{"compound": "beta-Si3N4", "space_group": "P63/m", "system": "boron incorporated on the silicon sublattice next to a nitrogen monovacancy, 3-fold Si-coordinated N site, mean distance 1.73 Å, total magnetic moment 1 μB for q = -1 and 0 μB for q = -2", "method": "r2SCAN + one-dimensional multiphonon theory with HSE06 coupling", "remark": "one charge is never the lowest (negative U); the pair isn't bound at some charges; the carrier changes its orbital on the way; one vibration describes it poorly; other routes probably dominate; such values missed their lab check badly, and real capture can be far faster", "hole-capture cross section of the -2 charge state at 300 K, direct multiphonon process [cm²]": 3.9e-23}